formula  space group  system  functional  result
SnMoGe2  Pmc21  -  DFT-HSE06  lowest optical phonon at the zone centre (negative if imaginary) -32.95 cm⁻¹
IrSF  P3m1  at p = 6 GPa  optPBE-vdW  lowest optical phonon at the zone centre (negative if imaginary) 244.0 cm⁻¹
TaNbCuAl3  R3m  +1% uniaxial strain along [1-100]  DFT-r2SCAN  lowest optical phonon at the zone centre (negative if imaginary) 123.5 cm⁻¹
Lu2Ba2O5  P4/mmm  biaxially strained by +3% in the (001) plane, cell otherwise fixed  DFT-PBEsol  lowest optical phonon at the zone centre (negative if imaginary) -52.70 cm⁻¹; mean electronic relative permittivity 4.382; long-wavelength refractive index (mean over directions) 2.093; birefringence (extraordinary less ordinary index) 0.034
SnGeSi  C2/m  -  DFT-r2SCAN  lowest optical phonon at the zone centre (negative if imaginary) 60.75 cm⁻¹; mean lattice thermal conductivity at 300 K 27.55 W/(m K); mean lattice thermal conductivity at 300 K with a single isotope of each element 30.01 W/(m K)
VNi5  Cmmm  -  DFT-HSE06  lowest optical phonon at the zone centre (negative if imaginary) 169.6 cm⁻¹
β-MoB  -  +0.8% isotropic strain within the (001) plane  DFT-HSE06  lowest optical phonon at the zone centre (negative if imaginary) 191.8 cm⁻¹
CaF2-type NiSi2  -  biaxially strained by -2.25% in the (110) plane, cell otherwise fixed  HISS  lowest optical phonon at the zone centre (negative if imaginary) 348.0 cm⁻¹